{"compound": "OH-terminated α-cristobalite SiO2(101) with 4.9 single Si-OH groups per nm²", "system": "band of the O-H stretch of weakly hydrogen-bonded OH bonded to Si (the lower in wavenumber of 2 such; 2 modes per cell) at the reacting site before the step O-H* + Mo(NtBu)2(NMe2)2 → O-Mo(NtBu)2(NMe2)* + HNMe2, 1.6 nm² supercell", "method": "r²SCAN+rVV10", "remark": "not checked against measurements", "infrared band strength per cell for out-of-plane polarisation [km/mol]": 36}